1. amorphous InGaZnO4 of low density (5.24 g/cm³), In atom (neighbours O at 2.05, 2.05, 2.10 and 2.10 Å; nearest metal Zn at 3.24 Å; 3.48 Å from the defect) at interstitial H (charge 0; as H on metal; nearest metals In at 2.3 Å, Ga at 3.1 Å, In at 3.1 Å, Zn at 3.2 Å and In at 3.2 Å): HSE06 on r2SCAN geometries (remark: a learned potential made the glass; this form is never the stable one in HSE06) s-projected atomic spin population (PAW sphere) -0.001 electrons, α minus β p-electron population in the atom's PAW sphere -0.001 electrons, net spin of d character in the atom's projector augmented-wave sphere 0.000 electrons